* pair of neutral Ge and Os atoms in vacuum, in the lowest electronic state located: scalar-relativistic r²SCAN HOMO eigenvalue at an interatomic distance of 1.4 Å -4.82 eV, HOMO eigenvalue at an interatomic distance of 1.5 Å -4.89 eV, HOMO eigenvalue at an interatomic distance of 1.6 Å -4.67 eV, HOMO eigenvalue at an interatomic distance of 1.8 Å -4.82 eV, HOMO eigenvalue at an interatomic distance of 2 Å -4.76 eV
* aqueous reaction H2O + H6O10Si6 (SMILES O[Si]12O[SiH]3O[SiH]4O[SiH](O3)O[SiH](O[SiH](O4)O1)O2) → H8O11Si6 (SMILES O[SiH]1O[SiH]2O[SiH](O1)O[SiH]1O[SiH](O2)O[Si](O)(O)O1), 1 M undissociated species in pure water, implicit solvent only: DLPNO-CCSD(T)/CBS//B3LYP-D4 plus ωB97M-V/SMD solvation (remark: checked against only a few measurements) ΔrG(25 °C) 13.3 kJ mol⁻¹
* α-cristobalite SiO2(101) with a single-silanol density of 4.9 nm⁻², reaction O-H* + GeCl4 → O-GeCl3* + HCl (first ligand exchange), computational cell spanning 1.63 nm^2: rev-vdW-DF2//r²SCAN+rVV10 (remark: r2SCAN+rVV10 missed its lab check on barriers; a higher saddle may lie on the way) barrier height ΔE‡ referenced to the adsorbed reactant state 0.80 eV, TS energy relative to isolated reactants 0.40 eV, reverse barrier from the adsorbed products 0.71 eV, overall energy barrier including desorption (largest rise from any state to a subsequent one) 0.80 eV
* HfO4Zr in Pc, interstitial H diffusion, an ordered alloy, path: the lowest for long-range travel within one plane, charge +1: DFT-PBEsol (remark: a rival form or path lies close; not checked against measurements) minimum eigenvalue of ΔPij = Pij(saddle) − ⟨Pij(ground state)⟩, averaged over orientations, P being the elastic dipole tensor (positive for expansion) -4.5 eV, second-largest eigenvalue of the migration dipole tensor P_sad − ⟨Pgs⟩, ground state averaged over its orientations, positive sign for dilation -0.4 eV, ΔP_max, largest principal elastic dipole of the transition state after subtracting the orientation-averaged ground-state dipole (positive for dilatation of the crystal) 7.4 eV
* amorphous phase of MgSiO3, reaction Si-O + HF → Si-F + H-O of one molecule with one Si-O bond, averaged over 3 representative bonds: r²SCAN+rVV10 (remark: this method missed its lab check on reaction energies; a learned potential made the glass; the search is unsure in glasses with a metal; many such bonds gave no path; at some sites the attacked bond doesn't fully break; at some sites the search may have missed a lower form) net reaction energy E_rxn (reference: molecule in vacuum and empty glass matrix, negative values favorable) -0.40 eV
* the reaction HfCl4* + H* → HfCl3* + HCl* on Si-terminated HfSi(210) (axes b < c < a): harmonic transition-state theory on rev-vdW-DF2 (remark: this method missed its lab check on barriers; a reactant or product has no intact minimum) log₁₀(k1/s⁻¹), forward step, per site with θ = 1 for each adsorbed reactant, T = 200 °C -8.0, log₁₀(k1/s⁻¹), forward step, per site with θ = 1 for each adsorbed reactant, T = 300 °C -4.1, log₁₀(k1/s⁻¹), forward step, per site with θ = 1 for each adsorbed reactant, T = 400 °C -1.4
* beta-Ga2O3 in C2/m, Cr atom occupying a Ga lattice site (Cr_Ga), charge +1, spin 1, on the Ga site with 6 O at a mean 2.00 Å, about Cs symmetry, nucleus: Ga with 4 O at 1.83 to 1.86 Å, 3.33 Å from the atom with the most spin, mean of 2 alike: hybrid DFT (HSE06) ⁶⁹Ga nuclear quadrupole coupling eQV_zz/h 17.1 MHz, quadrupolar asymmetry parameter ηQ 0.19, integrated spin magnetization in the atom's Voronoi volume 0.004 electrons, l = 0 projected spin population in the atom's PAW sphere 0.002 electrons, p-projected spin magnetization within the atom's PAW sphere 0.003 electrons
* Ge dangling bond back-bonded to three Ge atoms near the Al2O3/Ge(001) interface, 0.7 Å into the Ge from interface 1, the upper (001) face of Ge against Al2O3, total charge +1, reaction: Ge-H + H on an anion → bare Ge + H2: DFT (r2SCAN) (remark: one path at one site in one model; an end point may not be fully relaxed; the reactants have a lower arrangement; only H's modes are counted; not checked against measurements) zero-point energy of the transition state minus that of the reactant state, with hydrogen -0.132 eV, zero-point energy correction to the forward activation energy, with deuterium -0.093 eV, ZPE correction to the reverse activation energy (H) 0.011 eV, zero-point energy correction to the reverse barrier for deuterium 0.007 eV, ZPE correction to the reaction energy (H) -0.142 eV, reaction ZPE change, products minus reactants, with D -0.101 eV